Within r²SCAN with HSE06 band edges, Zr$_{\mathrm{i}}$ in cubic BaZrO$_{3}$ in Pm-3m, cubic is found to have a transition level below conduction band (-1/-2) of 0.22 eV.
Within r²SCAN with HSE06 band edges, S$_{\mathrm{N}}$ in Sr$_{2}$TaN$_{3}$ in C2/c, monoclinic (crystallographic site 8f, atomic coordinates (0.17, 0.34, 0.37)) is found to have a transition level below conduction band (-1/-2) of 0.19 eV.
Within DD-RSH-CAM, H$_{\mathrm{i}}$ in Mg$_{2}$Ti$_{3}$O$_{8}$ in P6$_{3}$mc, hexagonal (remark: further charges may be stable) is found to have a transition level below conduction band (+1/0) of 0.93 eV.
O$_{\mathrm{P}}$ in Ba$_{3}$(BO$_{3}$)P in P6$_{3}$/mmc, hexagonal was studied in r²SCAN with HSE06 band edges, where its transition level below conduction band (0/-1) equals 0.31 eV.
Zr$_{\mathrm{La}}$ in La$_{2}$MgTiO$_{6}$ in P2$_{1}$/c, monoclinic was studied in DD-RSH-CAM (remark: further charges may be stable), where its transition level below conduction band (+1/0) equals 1.73 eV.
Zr$_{\mathrm{Y}}$ in YSi$_{3}$N$_{5}$ in P2$_{1}$2$_{1}$2$_{1}$, orthorhombic was studied in r²SCAN with HSE06 band edges, where its transition level below conduction band (-2/-3) equals 0.51 eV.
Within r²SCAN with HSE06 band edges, Ge$_{\mathrm{i}}$ in Sr$_{3}$GeO$_{5}$ in P4/ncc, tetragonal (remark: further charges may be stable) is found to have a transition level below conduction band (-1/-2) of 0.54 eV.
Within DFT-HSE06, V$_{\mathrm{O}}$ in LiNbO$_{2}$ in P6$_{3}$/mmc, hexagonal is found to have a transition level below conduction band (-1/-2) of 0.17 eV.
Within DD-RSH-CAM, F$_{\mathrm{O}}$ in BaAg$_{2}$MgV$_{2}$O$_{8}$ in P-3, trigonal (Wyckoff 2d, x = 1/3, y = 2/3, z = 0.98) is found to have a transition level below conduction band (+1/0) of 2.87 eV.
F$_{\mathrm{O}}$ in Ba$_{2}$BiSbO$_{6}$ in R-3, rhombohedral was studied in r²SCAN with HSE06 band edges, where its transition level below conduction band (+1/-1) equals 0.56 eV.
Br$_{\mathrm{N}}$ in Li$_{6}$NBr$_{3}$ in Ibca, orthorhombic (8a position with (x, y, z) = (0, 0, 0)) was studied in r²SCAN with HSE06 band edges (remark: further charges may be stable), where its transition level below conduction band (+1/0) equals 0.18 eV.
Within r²SCAN with HSE06 band edges, C$_{\mathrm{O}}$ in Zn$_{2}$AlO$_{2}$N in Cmc2$_{1}$, orthorhombic (remark: further charges may be stable) is found to have a transition level below conduction band (-1/-2) of 0.13 eV.
Ti$_{\mathrm{Mg}}$ in MgTi$_{2}$O$_{2}$(PO$_{4}$)$_{2}$ in P2$_{1}$/c, monoclinic was studied in r²SCAN with HSE06 band edges (remark: further charges may be stable), where its transition level below conduction band (+1/0) equals 0.93 eV.
Interstitial Sb in SbO2F in Cc was studied in DD-RSH-CAM, where its transition level below conduction band (+3/+1) equals 1.05 eV.
Within r²SCAN with HSE06 band edges, Zr$_{\mathrm{Sc}}$ in BiScO$_{3}$ in C2/c, monoclinic (4e Wyckoff site, (x, y, z) = (0, 0.25, 0.25)) is found to have a transition level below conduction band (+1/0) of 0.58 eV.
Co on Ga's site in In3GaO6 in Ia-3 was studied in r²SCAN with HSE06 band edges, where its transition level below conduction band (0/-1) equals 0.15 eV.
La$_{\mathrm{Ca}}$ in wollastonite-type CaGeO$_{3}$ (Wyck. 2i, x/a = 0.26, y/b = 0.43, z/c = 0.71) was studied in r²SCAN with HSE06 band edges, where its transition level below conduction band (+1/0) equals 0.88 eV.
Within r²SCAN with HSE06 band edges, N$_{\mathrm{i}}$ in Y$_{2}$(CN$_{2}$)$_{3}$ in R-3c, rhombohedral (remark: further charges may be stable) is found to have a transition level below conduction band (-1/-3) of 0.40 eV.
Ni$_{\mathrm{Al}}$ in BaAl$_{2}$O(BO$_{3}$)$_{2}$ in R32, rhombohedral was studied in r²SCAN with HSE06 band edges, where its transition level below conduction band (-1/-2) equals 0.11 eV.
Within r²SCAN with HSE06 band edges, Si on N's site in AlN in P42/mnm is found to have a transition level below conduction band (0/-1) of 2.08 eV.
F on O's site in KNb3O8 in Cmcm (site 8f at 0 0.43 0.56) was studied in r²SCAN with HSE06 band edges (remark: further charges may be stable), where its transition level below conduction band (+1/0) equals 0.34 eV.
Within r²SCAN with HSE06 band edges, Nb$_{\mathrm{i}}$ in Wadsley–Roth Nb$_{9}$O$_{21}$(PO$_{4}$) in I-4, tetragonal (remark: further charges may be stable; By its imaginary polar vibration the perfect crystal would distort at 0 K, and these numbers are for the undistorted form) is found to have a transition level below conduction band (+5/+4) of 0.63 eV.
V$_{\mathrm{O}}$ in Ba$_{6}$SnNb$_{4}$O$_{18}$ in R-3m, rhombohedral (site multiplicity 18, Wyckoff letter h, frac. coords 0.16 0.84 0.53) was studied in r²SCAN with HSE06 band edges (remark: further charges may be stable), where its transition level below conduction band (+2/+1) equals 1.05 eV and its transition level below conduction band (+1/0) equals 0.58 eV.
As$_{\mathrm{i}}$ in 2H-MoS$_{2}$ was studied in DFT-HSE06 (remark: further charges may be stable), where its transition level below conduction band (+2/+1) equals 0.92 eV and its transition level above valence band (+1/-1) equals 0.53 eV.